Calculated properties

single Cu adatom on Mo(110) with 0.25 ML Au substituted into the top layer; RPBE (remark: not checked against measurements; the added element's arrangement is assumed); lowest hopping diffusion barrier 0.505 eV; adatom–surface atom exchange barrier, E<sub>ex</sub> 0.432 eV
amorphous HfO2 with 6.7 OH per nm², tetrakis(ethylmethylamido)hafnium adsorbed on a full inhibitor layer of butanethiol (bound by BuSH + OH* → C4H9S* + H2O; 3.3 per nm²), 1.19 nm² cell; r2SCAN+rVV10 (remark: not checked against measurements; one patch of a glass that a learned potential made); adsorption energy for molecular (undissociated) adsorption, negative if favorable -0.85 eV
Si2N2O, recoiling O atom, sinoite structure, axes c < b < a, bonded to 2 Si, 200-atom cell at 0 K, kicked along [0.34 -0.12 -1], 70° from pointing at a bonded neighbour, on a line that passes 0.9 Å from the N atom 3.4 Å ahead, one trajectory after a recoil of 10.9 eV; PBEsol on r2SCAN geometries (remark: not checked against measurements); trajectory's peak potential energy above that of the defect-free crystal 8.60 eV
decomposition of surface-bound Al(C₂H₅)Cl₂ to surface-bound AlCl₂ and C₂H₅ on aluminum-terminated RuAl(100); optB88-vdW//rev-vdW-DF2 (remark: this method puts whole depositions too far uphill); reaction energy E<sub>rxn</sub>, non-interacting separate adsorbates 0.66 eV
reaction Al(N(CH3)2)* + H* → Al* + HN(CH3)2* on Al-terminated Al3Ti(110); harmonic transition-state theory on RPBE//rev-vdW-DF2 (remark: the saddle is only one stage's, and another may be higher; a lower minimum lies just before the saddle; DFT didn't follow the whole path); log10 k<sub>fwd</sub> (s⁻¹ per site, unit coverages) at 200 °C 4.3; log10 k<sub>fwd</sub> (s⁻¹ per site, unit coverages) at 300 °C 6.1; log10 k<sub>fwd</sub> (s⁻¹ per site, unit coverages) at 400 °C 7.3
the gas-phase reaction Si(CH3)2(N(CH3)2)2 + Si(OCH3)(OSiH3)3 → Si(CH3)2(N(CH3)2)(OSi(OSiH3)3) + N(CH3)3, second reactant: a molecular model of a methoxy group; surface modeled: silica; PW6B95-D3(BJ)//ωB97X-D3(BJ) (remark: not checked against measurements); ΔH<sub>rxn</sub> at 298 K -125.2 kJ/mol
P21/c monoclinic phase of ZrO<sub>2</sub> with Gd dopants at 12.5% of cation sites and charge-neutralizing O vacancies at 3.12% of sites, epitaxially strained to the (001) plane of the polar phase at -2% biaxial strain, in its own lowest-energy orientation, single Zr<sub>28</sub>Gd<sub>4</sub>O<sub>62</sub> SQS; r2SCAN+rVV10; CN_eff(Gd) 6.6; average bond distance of Gd to its bonded neighbors 2.297 Å; CN_eff(Zr) 6.4; average bond distance of Zr to its bonded neighbors 2.118 Å; CN_eff(O) 3.3; average bond distance of O to its bonded neighbors 2.131 Å
the gas-phase ion-pair formation e⁻ + GaMe3(NCMe) → GaMe2(NCMe)⁺ + CH3⁻ + e⁻, NCMe: acetonitrile; PBE0-D3(BJ)//ωB97X-D3(BJ) (remark: not checked against measurements); thermochemical threshold at 0 K 7.91 eV
one H sitting in an O vacancy of amorphous In-Ga oxide having In:Ga = 1:5, chemical potentials from (1/2)O<sub>2</sub> and (1/2)H<sub>2</sub>, E<sub>F</sub> at the CB edge, mean value for 9 sites with 1 In/2 Ga coordination; hybrid DFT (HSE06) (remark: a learned potential made the glass; not checked against measurements; some of its traps are shallow in r2SCAN, and may ionise in a larger cell); formation energy in charge state -1 4.44 eV
Cu (copper) [Fm-3m], random substitution of copper by silicon, c = 2.9/100 per lattice site; LDA on PBEsol geometries; DOS at E<sub>F</sub> 0.30 states/(eV atom)
amorphous InGaZnO4 of low density (5.24 g/cm³), nearest metal to an H on metal at interstitial H (charge -1); HSE06 ΔSCF on r2SCAN geometries (remark: not checked against measurements; a learned potential made the glass; some sites include a lasting rearrangement of the glass; most sites probably have a lower form); 1σ of the In 3d CLS (N = 10 sites with In as that atom) 0.33 eV
a free-standing (001) film of 6 cation layers cut from polar orthorhombic (Pca21) HfO2, polar axis c, 1×2 cell, with 2 × (OH⁻ added on the positive face and H⁺ added on the negative face), doped with 2 Nd for Hf and 1 O vacancy per 52 Å² cell, dopants in the outermost cation layer at the polarization's negative face; r2SCAN+rVV10 (remark: this method missed its lab check; the doped film is only metastable with the dopants in the middle); segregation energy from the film's middle (negative if favorable) -0.713 eV per Nd
Mo at the Σ7 (21-30)[0001] symmetric tilt grain boundary in hcp Ru, substituting on the most open Ru site, one solute atom per 0.61 nm²; DFT (r2SCAN) (remark: this method missed its lab check); segregation energy ΔE<sub>seg</sub> from a bulk Ru substitutional site (negative if bound) -0.41 eV
CsCl-type IrAl, orientation-averaged, single crystal, diffuse surface scattering (p = 0); r2SCAN + SOC + a Boltzmann size-effect model (remark: not checked against measurements; its bulk resistivity comes from a calculation that missed its lab check); 295 K resistivity of a square nanowire, 5 nm × 5 nm cross-section 57.4 uOhm cm; 295 K resistivity of a square nanowire, 10 nm × 10 nm cross-section 32.8 uOhm cm; 295 K resistivity of a square nanowire, 20 nm × 20 nm cross-section 19.8 uOhm cm; 295 K resistivity of a square nanowire, 50 nm × 50 nm cross-section 11.2 uOhm cm
antipolar orthorhombic (Pbca) ZrO2 with Si on 6.25% of the cation sites, with the dopants filling adjacent cation planes in turn, normal to the polar phase's c axis, Zr<sub>30</sub>Si<sub>2</sub>O<sub>64</sub> supercell, zero stress; DFT (r2SCAN) (remark: not checked against measurements); computed band-gap energy (counting any defect levels) 4.18 eV
Ga<sub>2</sub>O<sub>3</sub> in the amorphous phase, O atom (bonded to 3 Ga; 2.56 Å from the defect) at interstitial H (charge +1; as a hydroxyl; nearest metals Ga at 2.2 Å, Ga at 2.3 Å, Ga at 2.6 Å, Ga at 2.9 Å and Ga at 2.9 Å); HSE06 on r2SCAN geometries (remark: such values missed their lab check; a learned potential made the glass; includes a lasting rearrangement of the glass); ¹⁷O C_Q 5.21 MHz